DFT results

[r2SCAN+rVV10] amorphous SiO2 with 4.1 OH per nm², reaction O-H* + Ru(EtCp)(dmpd) → O-Ru(EtCp)* + Hdmpd (Ru(EtCp)(dmpd) = (2,4-dimethylpentadienyl)(ethylcyclopentadienyl)ruthenium) at a full inhibitor layer of acetic acid (bound by AcOH + OH* → C2H3O2* + H2O; 3.4 per nm²), 1.45 nm² cell (remark: not checked against measurements; crowded by its periodic images; from a constrained structure, not a true saddle; one patch of a glass that a learned potential made; the slab has a lower form): activation barrier from the adsorbed state = 1.77 eV
[PBE0-D3(BJ)] gas-phase reaction WO2F2 → WO2F + F: Δ_rH(298 K) = 572.8 kJ/mol, Δ_rS(298 K, 1 bar) = 154 J/(mol K)
[PBEsol] (Ga, Li) co-doped anatase TiO2 (1 Ga_Ti + 1 Li_i in 16 f.u.), lowest arrangement found, stress-free, space group C2 (remark: not checked against measurements): lowest optical phonon frequency at q = 0 (49-atom cell, no non-analytic correction) = 68 1/cm, maximum zone-center optical frequency ω_max for the 49-atom cell excluding LO-TO splitting = 802 1/cm
[PBEsol] Y2Rh3Ge in R-3m (remark: not checked against measurements): ballistic-limit conductance per cross-sectional area, current crossing the (0001) plane = 0.796 ×10¹⁵ S/m², ballistic-limit conductance per cross-sectional area, current crossing the (10-10) plane = 0.448 ×10¹⁵ S/m², ballistic-limit conductance per cross-sectional area, current crossing the (11-20) plane = 0.432 ×10¹⁵ S/m², ballistic-limit conductance per cross-sectional area, current crossing the (10-11) plane = 0.513 ×10¹⁵ S/m², mean ballistic G/A, averaged over all planes = 0.579 ×10¹⁵ S/m²
[HSE06 on r2SCAN+rVV10 geometries] antiparallel bilayer of GaS in AbbA CbbC stacking, sites lettered from the bottom, anions in capitals (remark: not checked against measurements): calculated band-gap energy = 2.89 eV
[RPBE-D3//r2SCAN+rVV10] N2H4/a-InGaZnO4 with 6.9 surface OH groups per nm², coverage 0.86 per nm², intact (remark: not checked against measurements; one small patch, and a learned potential made the glass; the surface is metastable, as it has a lower form): ΔE_ads (negative means binding) = -1.20 eV
[HSE06-D3(BJ)//r2SCAN+rVV10] hydroxylated monoclinic HfO2(-111), with 2.3 terminal OH and 2.3 bridging OH per nm², reaction O-H* + AlMe2(OiPr) → O-AlMe(OiPr)* + CH4 (first ligand exchange), 1.31 nm² cell (remark: r2SCAN+rVV10 missed its lab check on barriers): activation energy from the adsorbed state = 0.68 eV, energy of the transition state with respect to the infinitely separated reactants = -2.71 eV, E_a,rev (from adsorbed products) = 1.95 eV
[a collision-limit estimate on CCSD(T)//PBE0-D3(BJ)] gas-phase reaction NFCl2 → NFCl + Cl (remark: not checked against measurements): log10(k∞,max/s⁻¹) at 200 °C = 0.9, log10(k∞,max/s⁻¹) at 300 °C = 3.7, log10(k∞,max/s⁻¹) at 400 °C = 5.6
[HSE06 on r2SCAN+rVV10 geometries] a parallel bilayer of CdI2-type PbCl2 on InSe in AbbA BcA stacking, sites lettered from the bottom, anions in capitals, strained to a common lattice (remark: not checked against measurements): calculated band-gap energy = 2.09 eV
[r2SCAN] β-trisilicon tetranitride, platinum at an interstitial site (Pt_i), charge -2, atom: Pt with 5 Si at 2.47 to 3.10 Å and 9 N at 2.65 to 2.97 Å, part of the defect: ground-state Bader charge of Pt = -1.30 e
[PBEsol] fcc Cu symmetric tilt Σ5 (310)/[001] GB with Mg solute, one solute atom per 0.81 nm² (remark: only its sign in r2SCAN was checked against measurements): Rice-Wang change in work of separation per solute atom, solute at its most stable site on either fracture surface (negative if embrittling) = -0.03 eV
[LAK ΔSCF on r2SCAN geometries] amorphous phase of In-Ga-Zn-O with 10:1:1 cation stoichiometry, O atom (of a hydroxyl; neighbours In at 2.12 Å (which has 6 O), In at 2.12 Å (5 O); H at 0.992 Å; 0.99 Å from the defect) at interstitial H (charge -1; as a hydroxyl; nearest metals In at 2.6 Å, In at 2.6 Å, In at 2.6 Å, In at 2.7 Å and In at 3.4 Å) (remark: a learned potential made the glass; it may ionize in a larger cell; metals trap two of the electrons, and in HSE06 such forms are almost never as stable as charge +1; without the cell's charged background, about 0.2 eV higher per unit of positive charge): O 1s binding energy relative to the average for oxygen in the defect-free film = 1.21 eV
[r2SCAN+rVV10//rev-vdW-DF2] CH3C(CH2)C(CH3)CHO* + O* → CH3C(CH)C(CH3)CHO* + OH* on Ru(10-15) (remark: not checked against measurements): ΔE of reaction with adsorbates at infinite separation = 0.60 eV
[r2SCAN + a wind-force scattering model] zirconium monosilicide in Cmcm, vacancy-mediated Si self-diffusion jump, 3.77 Å jump with fractional vector -1, 0, 0 (remark: this method missed its lab check; its sign is often wrong in transition metals): K (= Z*_w·ρ, j ∥ jump direction, negative along the electron flow) = 63 μΩ cm
[HSE06 on r2SCAN+rVV10 geometries] Hf in place of Zr at the 180° domain wall on (100) in polar orthorhombic (Pca21) ZrO2, with the tetragonal pattern kept and the polar layers in register, charge 0, defect at (0, 0, 0) of the non-polar parent's cell, one defect per 51 Å² of wall, wall moving with oxygen staying in its cation tetrahedron (remark: not checked against measurements; depends on the cell's width): domain-wall motion barrier without the defect, for the same wall area = 0.210 eV
[r2SCAN+rVV10//rev-vdW-DF2] conversion of surface-bound cyclo[CCHCH(O)CH2CH2CH] to cyclo[CCCH2CH2CH(O)CH] by O adatoms, with OH* as co-product, on W(110) (remark: not checked against measurements): ΔE of reaction with adsorbates at infinite separation = 0.33 eV